Simulation summary

orthorhombic ordered MgNi2As1.5P0.5 in Amm2, no. 38
functional: PET-OMat-S (machine-learned potential)
remark: doubtful: the cell and its end members may not have kept one structure
ΔH_mix relative to MgNi2P2 (I4/mmm) and MgNi2As2 (I4/mmm): 4.679 meV atom⁻¹

orthorhombic MgNi2AsP in Fmm2, no. 42
functional: DFT (r2SCAN)
remark: doubtful: the cell and its end members may not have kept one structure
ΔH_mix relative to MgNi2P2 (I4/mmm) and MgNi2As2 (I4/mmm): 9.198 meV atom⁻¹